Relaxed structures from a DFT study of gaseous GeF(hmds); name: (bis(trimethylsilyl)amido)fluorogermanium

They can include metastable forms and fragments. An ion may have rearranged or come apart. Learned potentials proposed many of the starting structures.

The neutral form of GeF(hmds) (6 C, 1 F, 1 Ge, 18 H, 1 N and 2 Si atoms, singlet), relaxed in ωB97X-D3(BJ):
29
pbc="F F F"
Ge -2.344 1.231 0.731
F -3.323 0.744 -0.676
C 0.77 -1.494 1.813
Si 0.451 0.319 1.476
C -0.207 1.075 3.063
C 2.046 1.21 1.075
N -0.753 0.49 0.213
Si -0.534 -0.188 -1.404
C 1.276 -0.55 -1.746
C -1.483 -1.79 -1.542
C -1.053 1.044 -2.71
H 1.14 -2.034 0.93
H -0.158 -1.987 2.144
H 1.518 -1.609 2.615
H -1.123 0.585 3.429
H 0.564 0.956 3.843
H -0.415 2.153 2.967
H 1.844 2.24 0.738
H 2.666 1.271 1.985
H 2.64 0.707 0.3
H 1.755 -1.215 -1.015
H 1.869 0.374 -1.818
H 1.328 -1.05 -2.728
H -2.558 -1.62 -1.387
H -1.344 -2.243 -2.537
H -1.133 -2.515 -0.789
H -0.509 1.994 -2.579
H -2.131 1.249 -2.685
H -0.798 0.652 -3.708

The cation of GeF(hmds) (6 C, 1 F, 1 Ge, 18 H, 1 N and 2 Si atoms, charge +1, doublet), relaxed in ωB97X-D3(BJ):
29
pbc="F F F"
Ge -2.086 1.565 -0.67
F -1.144 2.951 -0.189
C -0.068 -1.77 1.798
Si -0.421 0.035 1.577
C -2.071 0.54 2.284
C 0.946 1.174 2.105
N -0.59 0.369 -0.197
Si 0.425 -0.192 -1.587
C 0.06 1.045 -2.931
C 2.202 -0.186 -1.068
C -0.258 -1.879 -1.968
H 0.878 -2.072 1.323
H -0.88 -2.398 1.401
H 0.02 -1.983 2.876
H -2.91 -0.043 1.87
H -2.073 0.364 3.372
H -2.274 1.618 2.155
H 0.745 2.211 1.798
H 1.001 1.149 3.207
H 1.922 0.864 1.708
H 0.333 2.071 -2.635
H -0.997 1.033 -3.252
H 0.648 0.801 -3.83
H 2.399 -0.871 -0.231
H 2.815 -0.52 -1.922
H 2.54 0.824 -0.791
H -1.338 -1.853 -2.181
H -0.074 -2.591 -1.151
H 0.251 -2.257 -2.871

The anion of GeF(hmds) (6 C, 1 F, 1 Ge, 18 H, 1 N and 2 Si atoms, charge -1, doublet), relaxed in ωB97X-D3(BJ):
29
pbc="F F F"
Ge 1.224 2.524 -0.25
F -0.06 2.848 -1.561
C 1.388 -0.581 -2.269
Si 1.397 -0.536 -0.386
C 3.19 -0.463 0.189
C 0.773 -2.234 0.173
N 0.48 0.755 0.247
Si -1.189 0.686 0.599
C -1.891 2.355 1.095
C -1.571 -0.463 2.056
C -2.206 0.077 -0.868
H 1.742 0.383 -2.666
H 2.032 -1.387 -2.662
H 0.363 -0.738 -2.643
H 3.663 0.475 -0.141
H 3.24 -0.502 1.29
H 3.769 -1.311 -0.216
H 1.41 -3.017 -0.275
H 0.823 -2.341 1.269
H -0.265 -2.426 -0.142
H -2.956 2.241 1.365
H -1.806 3.074 0.268
H -1.353 2.772 1.962
H -0.975 -0.168 2.936
H -1.352 -1.518 1.836
H -2.639 -0.387 2.327
H -3.286 0.063 -0.638
H -2.032 0.758 -1.716
H -1.911 -0.939 -1.179
